According to MS-B86bl, HfTaSe3Te in No. 6 (remark: doubtful: it includes the strain energy of another functional's geometry) has a ΔHf of -0.86 eV atom⁻¹.

According to HSE06, In3Ga4PAs6 in R3m (remark: doubtful: it includes the strain energy of another functional's geometry) has a ΔHf of -0.39 eV atom⁻¹.

At the MS1 level, CeRuAsO in No. 129 shows a ΔHf of -1.96 eV atom⁻¹.

According to PET-OMAD-S (machine-learned potential), Ru2RhAl3 in No. 123 has a ΔHf of -0.81 eV atom⁻¹.